With r²SCAN+rVV10 with HSE06 band edges, we obtain for an antimony-on-bismuth antisite defect (SbBi) in BiSbTe<sub>3</sub> in P2/m, #10 (defect formation energy minimized over growth conditions) a defect formation energy with E<sub>F</sub> halfway between the VBM and CBM of 0.01 eV.
Calculations on SnMnI<sub>4</sub> in C2/m, #12 with r²SCAN+U+rVV10 yield a shortest Mn–I bond length of 2.93 angstrom and a shortest Sn–I bond length of 3.15 angstrom.
Calculations on O vacancy in LiNbO3-type MgTiO3 in R3c (in the growth that favours it most) with r²SCAN with HSE06 band edges (remark: further charges may be stable) yield a formation energy at the VBM for charge state +2 of -5.45 eV, a formation energy at the VBM for charge state +1 of -1.81 eV and a formation energy at the VBM for charge state 0 of 2.33 eV.
Calculations on a nitrogen-for-oxygen substitution next to a nitrogen-for-oxygen substitution (NO–NO) in monoclinic HfO<sub>2</sub> with PBE0 yield a (4+/3+) CTL above the VBM of 1.71 eV, a (3+/2+) CTL above the VBM of 2.47 eV, a (2+/+) CTL above the VBM of 2.90 eV and a (+/2-) CTL above the VBM of 3.00 eV.
With r²SCAN+rVV10 with HSE06 band edges, we obtain for a germanium interstitial (Ge<sub>i</sub>) in K<sub>2</sub>GeAs<sub>2</sub> in Ibam, #72 a (2+/+) CTL above the VBM of 0.33 eV, a (2+/+) CTL below the CBM of 1.24 eV, a (+/0) CTL above the VBM of 0.66 eV, a (+/0) CTL below the CBM of 0.91 eV, a (0/-) CTL above the VBM of 1.08 eV and a (0/-) CTL below the CBM of 0.50 eV.
Calculations on Sb vacancy in marcasite-type RuSb2 in Pnnm (in the growth that favours it most) with r²SCAN with HSE06 band edges (remark: further charges may be stable) yield a formation energy at the VBM for charge state -1 of 3.36 eV.
With DFT-HSE06, we obtain for a (40-1)-oriented Sn<sub>2</sub>TeSe<sub>6</sub> surface in C2/m, #12 (Se termination above Sn, from the bulk band edges) an electron affinity χ of 5.13 eV.
Calculations on a tin-on-magnesium antisite defect (SnMg) in dolomite-type MgSnB<sub>2</sub>O<sub>6</sub> with DFT-HSE06 (remark: further charges may be stable) yield a (2+/0) CTL above the VBM of 3.91 eV and a (2+/0) CTL below the CBM of 1.93 eV.
With DFT-HSE06, we obtain for interstitial H in Ba2Zr7O16 in R-3 a (+/-) CTL above the VBM of 4.00 eV and a (+/-) CTL below the CBM of 1.43 eV.
Calculations on a (111)-oriented Sc<sub>5</sub>YN<sub>6</sub> surface in C2/m, #12 (Sc<sub>2</sub>N<sub>2</sub> termination above YScN<sub>2</sub>, from the bulk band edges) with DFT-HSE06 yield an electron affinity χ of 2.95 eV.
Calculations on the neutral chromium vacancy (VCr) in TiCr<sub>2</sub>LiSe<sub>6</sub> in P-3m1, #164 (chromium chemical potential at its upper limit) with r²SCAN+rVV10 yield a change in net magnetic moment of 5.7 μ_B.
With DFT-r2SCAN, we obtain for a (101)-oriented Ag<sub>2</sub>YSi<sub>2</sub> surface in I4/mmm, #139 (Ag termination above Si) an electron work function of 4.55 eV.